With ωB97M-V/SMD//B3LYP-D4, we obtain for the transition state in the aqueous oxidation of the Ge-H bond of GeH(SiH3)2-H (a cluster model of SiGe) by HO2⁻ (3 further explicit waters, etchant at 1 mol/L, one-step oxidation; at this point: Ge-O forms, H-O forms, Ge-H breaks, O-O breaks and H transfer) (remark: probably too high, as this functional overestimates saddles with a long O-O bond) a Wiberg bond order (WBO) of the germanium–hydrogen bond to the leaving group of 0.63, a central Ge atomic charge (IAO) of 0.06 e, a q_IAO(leaving H) of 0.09 e and a Ge-O Wiberg bond order (forming bond) of 0.18.